## hydroxylated ($\bar{1}$11) surface of monoclinic HfO$_2$, bearing 2.3 terminal and 2.3 bridging OH groups per square nanometre, reaction O-Ta(NMe2)4* + H2O → O-Ta(NMe2)3(OH)* + HNMe2 (co-reactant's ligand exchange; following O-H* + Ta(NMe2)5 → O-Ta(NMe2)4* + HNMe2; the grafted Ta is bonded to one O and one OH of the surface), 1.31 nm² cell
transition-state theory on r2SCAN+rVV10 results
remark: this method missed its lab check on barriers; a barrierless path may exist; the barrier may be largely the molecule's release from another site
log10(rate/s⁻¹) per free site from the gas at 1 Torr, 200 °C: 0.0
log10(rate/s⁻¹) per free site from the gas at 1 Torr, 300 °C: 0.4
log10(rate/s⁻¹) per free site from the gas at 1 Torr, 400 °C: 0.7
log10 of the rate coefficient in s⁻¹ for crossing the barrier out of the adsorbed state at 100 °C: -2.9
log10 of the rate coefficient in s⁻¹ for crossing the barrier out of the adsorbed state at 200 °C: 0.6
log10 of the rate coefficient in s⁻¹ for crossing the barrier out of the adsorbed state at 300 °C: 2.9

## α-cristobalite SiO$_2$(101) with a single-silanol density of 4.9 nm⁻², reaction O-AlMe2* + H2 → O-AlHMe* + CH4 (co-reactant's ligand exchange; following O-H* + AlMe3 → O-AlMe2* + CH4; the grafted Al is bonded to one O and one OH of the surface), 1.63 nm² cell
transition-state theory on rev-vdW-DF2//r2SCAN+rVV10 results
remark: r2SCAN+rVV10 missed its lab check on barriers
log10(r/s⁻¹) per free site from the gas at 1 Torr and 100 °C: -17.7
log10(r/s⁻¹) per free site from the gas at 1 Torr and 200 °C: -12.9
log10(r/s⁻¹) per free site from the gas at 1 Torr and 300 °C: -9.8
log10(r/s⁻¹) per free site from the gas at 1 Torr and 400 °C: -7.6

## NH$_2$/NH-terminated β-Si$_3$N$_4$(0001) (6.0 NH$_2$/nm², 6.0 NH/nm²), etch step (*N)SiF3 + Cl2(g) → *NCl + SiClF3(g) (Cl2 breaking the last Si-N back bond; once the site has reacted with 2 HF; the site also has a dative bond), 1.50 nm² cell
transition-state theory on rev-vdW-DF2//r2SCAN+rVV10 results
remark: r2SCAN+rVV10 missed its lab check on barriers; a higher saddle may lie on the way; a lower path may exist; other bonds change too; the reference surface relaxed to a lower form
log10(r/s⁻¹) for barrier crossing per vacant site from the gas at 1 Torr and 25 °C: -10.4
log10(r/s⁻¹) for barrier crossing per vacant site from the gas at 1 Torr and 250 °C: -5.0
log10(r/s⁻¹) for barrier crossing per vacant site from the gas at 1 Torr and 600 °C: -2.0
common logarithm of the rate coefficient in s⁻¹ for crossing the barrier from the adsorbed state at 25 °C: -6.2
common logarithm of the rate coefficient in s⁻¹ for crossing the barrier from the adsorbed state at 250 °C: 1.5
common logarithm of the rate coefficient in s⁻¹ for crossing the barrier from the adsorbed state at 600 °C: 5.6

## (100) surface of HfF$_4$, ligand transfer F* + TiCl4 → Cl* + TiFCl3, which hands Cl to a top Hf atom (originally bonded to 6 F; already with 2 Cl in place of as many F), 1.52 nm² cell
transition-state theory on r2SCAN+rVV10 results
remark: this method missed its lab check on barriers; a higher saddle may lie on the way; other bonds change too; the barrier may be largely the molecule's release from another site; the products lie above the transition state; the saddle may be that of another motion
log10(rate/s⁻¹) per free site, from the gas at 1 Torr and 150 °C: 2.2
log10(rate/s⁻¹) per free site, from the gas at 1 Torr and 250 °C: 1.7
log10(rate/s⁻¹) per free site, from the gas at 1 Torr and 350 °C: 1.4
log10 of the unimolecular rate constant in s⁻¹ at 150 °C, adsorbed state to transition state: 4.2
log10 of the unimolecular rate constant in s⁻¹ at 250 °C, adsorbed state to transition state: 5.8
log10 of the unimolecular rate constant in s⁻¹ at 350 °C, adsorbed state to transition state: 6.9

## Si$_{0.5}$Ge$_{0.5}$(100)-(2×1) with one Cl per dimer atom, etch step (*Ge)SiCl3 + Cl(g) → *Ge• + SiCl4(g) (Cl• breaking the last Si-Ge back bond, from the Si side; once the site has reacted with 2 Cl2), at a site where one Si atom starts bonded to Cl at 2.07, Cl at 2.07, Cl at 2.09, Cl at 2.68, Ge at 2.55 Å, 1.22 nm² cell
transition-state theory on RPBE//r2SCAN+rVV10 results
remark: r2SCAN+rVV10 missed its lab check on barriers; includes the strain of a crowded layer; one random arrangement of the alloy; semilocal DFT tends to lower or remove radicals' barriers; without the halogen atom's spin-orbit coupling
log10(rate/s⁻¹) per free site, from the gas at 1 Torr and 25 °C: -0.4
log10(rate/s⁻¹) per free site, from the gas at 1 Torr and 250 °C: 1.7
log10(rate/s⁻¹) per free site, from the gas at 1 Torr and 600 °C: 2.8

## SnF4(001), ligand transfer F* + SiCl3(CH3) → Cl* + SiFCl2(CH3), which hands Cl to a top Sn atom (originally bonded to 6 F), 1.65 nm² cell
transition-state theory on ωB97M-V//r2SCAN+rVV10 results
remark: r2SCAN+rVV10 missed its lab check on barriers
log10(rate/s⁻¹) per free site, from the gas at 1 Torr and 150 °C: -6.9
log10(rate/s⁻¹) per free site, from the gas at 1 Torr and 250 °C: -5.6
log10(rate/s⁻¹) per free site, from the gas at 1 Torr and 350 °C: -4.6
log10 of the unimolecular rate constant in s⁻¹ at 150 °C, adsorbed state to transition state: 0.7
log10 of the unimolecular rate constant in s⁻¹ at 250 °C, adsorbed state to transition state: 2.8
log10 of the unimolecular rate constant in s⁻¹ at 350 °C, adsorbed state to transition state: 4.2

## (111)-oriented germanium in which every top surface atom carries one H atom, etch step (*Ge)SiH2(OH) + HF(g) → *GeH + SiH2F(OH)(g) (HF breaking the last Si-Ge back bond), 1.25 nm² cell
transition-state theory on rev-vdW-DF2//r2SCAN+rVV10 results
remark: r2SCAN+rVV10 missed its lab check on barriers
log10(r/s⁻¹) for barrier crossing per vacant site from the gas at 1 Torr and 25 °C: -14.4
log10(r/s⁻¹) for barrier crossing per vacant site from the gas at 1 Torr and 250 °C: -7.2
log10(r/s⁻¹) for barrier crossing per vacant site from the gas at 1 Torr and 600 °C: -3.3
common logarithm of the rate coefficient in s⁻¹ for crossing the barrier from the adsorbed state at 25 °C: -10.7
common logarithm of the rate coefficient in s⁻¹ for crossing the barrier from the adsorbed state at 250 °C: -1.0
common logarithm of the rate coefficient in s⁻¹ for crossing the barrier from the adsorbed state at 600 °C: 4.1

## diamond(100)-(2×1), with one H on each dimer atom, etch step (*C)2(*CH)CH + CF3(g) → (*C)2(*CH)C• + CHF3(g) (CF3• taking H), 1.01 nm² cell
transition-state theory on r2SCAN+rVV10 results
remark: this method missed its lab check on barriers; semilocal DFT tends to lower or remove radicals' barriers
log10(r/s⁻¹) for barrier crossing per vacant site from the gas at 1 Torr and 25 °C: 3.1
log10(r/s⁻¹) for barrier crossing per vacant site from the gas at 1 Torr and 250 °C: 2.9
log10(r/s⁻¹) for barrier crossing per vacant site from the gas at 1 Torr and 600 °C: 3.1
common logarithm of the rate coefficient in s⁻¹ for crossing the barrier from the adsorbed state at 25 °C: 10.8
common logarithm of the rate coefficient in s⁻¹ for crossing the barrier from the adsorbed state at 250 °C: 11.5